Computed values

La2Rh4PtB4 [Fmmm]; DFT (r2SCAN); EFG tensor eigenvalue Vzz for Pt 17.3 ×10²¹ V/m²; EFG asymmetry parameter η at the Pt site 0.62
Ba5Rh2Au2 [Cmce]; DFT (r2SCAN); EFG tensor eigenvalue Vzz for Au -7.90 ×10²¹ V/m²; EFG asymmetry parameter η at the Au site 0.15; magnitude of the Au quadrupole coupling constant 105 MHz; highest-frequency Au NQR line 52.5 MHz
Ba2Pt3AuSn4 [P-4m2]; DFT (r2SCAN); EFG tensor eigenvalue Vzz for Au 5.60 ×10²¹ V/m²; EFG asymmetry parameter η at the Au site 0.00
Pd4Pt4Au [I4/mmm]; DFT (r2SCAN); EFG tensor eigenvalue Vzz for Pt 0.20 ×10²¹ V/m²; EFG asymmetry parameter η at the Pt site 0.72
DyAuSn [P63mc]; DFT (r2SCAN); EFG tensor eigenvalue Vzz for Au 3.38 ×10²¹ V/m²; EFG asymmetry parameter η at the Au site 0.00; magnitude of the Au quadrupole coupling constant 44.7 MHz; highest-frequency Au NQR line 22.4 MHz
Cu2HgSiSeS3 [Cm]; DFT (r2SCAN); EFG tensor eigenvalue Vzz for Hg 15.8 ×10²¹ V/m²; EFG asymmetry parameter η at the Hg site 0.56
HgP2 [P63/mmc]; r²SCAN+rVV10; EFG tensor eigenvalue Vzz for Hg 8.22 ×10²¹ V/m²; EFG asymmetry parameter η at the Hg site 0.00; magnitude of the Hg quadrupole coupling constant 76.9 MHz; highest-frequency Hg NQR line 38.5 MHz
Fe4RuIr3 [I4/mmm]; DFT (r2SCAN); EFG tensor eigenvalue Vzz for Fe -0.13 ×10²¹ V/m²